Within PET-OMat-S (machine-learned potential), Cs₂Cd₂PSb in P4mm is found to have a bulk modulus K of 16 GPa.